Simulation summary

When Rh$_{5}$Fe$_{2}$Si (Pbam) is calculated with r2SCAN+rVV10, the mean density of states in a window of roughly ±0.4 eV centred on E$_{F}$ is 0.503 states/eV per atom, the DOS spin polarization near E$_{F}$ is 12.01 % and the largest single-site spin moment (m$_{max}$) is 3.439 μB.
When Ag$_{3}$ZnCu$_{2}$Sc$_{6}$ (I4mm) is calculated with HSE06 hybrid DFT, the mean density of states in a window of roughly ±0.4 eV centred on E$_{F}$ is 0.589 states/eV per atom.
When W$_{3}$NbS$_{3}$Se$_{5}$ (P3m1) is calculated with r2SCAN+D3(BJ), the mean density of states in a window of roughly ±0.4 eV centred on E$_{F}$ is 0.216 states/eV per atom.
We ran DFT (PBEsol) on W$_{6}$Si$_{3}$C$_{2}$N (P2) (ε$_{biax}$ = -0.5% in the (001) plane) and found that its mean density of states in a window of roughly ±0.4 eV centred on E$_{F}$ is 0.465 states/eV per atom, its strain energy E$_{s}$ is 0.846 meV atom⁻¹ and its average in-plane stress (σ$_{xx}$ + σ$_{yy}$)/2 (tensile > 0) is -2.318 GPa.